Q: What does r2SCAN give for Sn2Ti6N in P-3m1, no. 164?
A: The average Bader volume of Ti is 12.9 Å3, the average Bader volume of Sn is 28.5 Å3 and the average Bader volume of N is 11.3 Å3.

Q: What does HSE06 give for NiCo2Mn3P6O24 in P1, no. 1?
A: The largest sphere-integrated Co moment magnitude is 2.69 μB, the largest sphere-integrated Mn moment magnitude is 2.58 μB and the largest sphere-integrated Ni moment magnitude is 1.73 μB.

Q: What does r²SCAN+U give for MgVO5P in P-1, no. 2?
A: The 3d orbital population per V atom (occupied states) is 3.1, the VBM-referenced center of mass of the occupied V 3d partial DOS is -2.55 eV, the 3p orbital population per P atom (occupied states) is 1.0, the VBM-referenced center of mass of the occupied P 3p partial DOS is -7.97 eV, the 2p orbital population per O atom (occupied states) is 5.1 and the VBM-referenced center of mass of the occupied O 2p partial DOS is -5.29 eV.

Task: estimate the r2SCAN result for La2ZrIr4Ge3 in P-4m2.
Answer: plasma energy ħω_p 3.02 eV, square root of the mean-square Fermi velocity 4.11 ×10⁵ m/s, electrical resistivity times electron MFP 23.1 ×10⁻¹⁶ Ω m², lowest plasma frequency ωp 2.29 eV, maximum Drude plasma frequency 3.32 eV and ρλ along the most favorable axis 19.0 ×10⁻¹⁶ Ω m²